{"compound": "CdRb3H5", "space_group": "I4/mcm", "method": "GGA-PBEsol", "cell volume per atom [Å^3/atom]": 21}
{"compound": "ScHfO", "space_group": "P4/nmm", "method": "GGA-PBEsol", "stiffness matrix element C33 [GPa]": 193.0, "stiffness matrix element C44 [GPa]": 100.1, "isotropically averaged Drude plasma energy [eV]": 3.976, "in-plane Drude plasma frequency [eV]": 3.804, "c-axis unscreened plasma energy [eV]": 4.299, "product of resistivity and electron mean free path, averaged over directions [10⁻¹⁶ Ω m²]": 13.12}
{"compound": "ZnHfS3", "space_group": "R-3c", "method": "r²SCAN", "cell volume per atom [Å^3/atom]": 21}
{"compound": "PbIrNb", "space_group": "F-43m", "method": "PET-OMAD-S (machine-learned potential)", "bulk modulus K [GPa]": 169}